{"formula": "gas-phase EI fragmentation SOF3 + e⁻ → [SF3]⁺ + O + 2e⁻", "xc": "B2GP-PLYP-D3(BJ)//ωB97X-D3(BJ)", "remark": "not checked against measurements", "thermochemical reaction threshold ΔE(0 K) [eV]": 12.26}
{"formula": "H⁻ formation from gaseous CH3CHF by electron-induced ion-pair dissociation, leaving CH3CF⁺", "case": "parent molecule: 1-fluoroethyl radical", "xc": "r2SCAN-D4//ωB97X-D3(BJ)", "remark": "not checked against measurements", "thermochemical reaction threshold ΔE(0 K) [eV]": 11.91}
{"formula": "gas-phase dissociative ionization e⁻ + PCl2(OSiMe3) → PCl(OSiMe3) + Cl⁺ + 2 e⁻", "xc": "r2SCAN-D4//ωB97X-D3(BJ)", "remark": "not checked against measurements", "thermochemical reaction threshold ΔE(0 K) [eV]": 16.52}
{"formula": "gas-phase ion-pair formation e⁻ + Sn(nBu)Cl2 → SnCl2⁻ + nBu⁺ (rearranged) + e⁻", "xc": "B2GP-PLYP-D3(BJ)//ωB97X-D3(BJ)", "remark": "not checked against measurements", "thermochemical reaction threshold ΔE(0 K) [eV]": 6.34}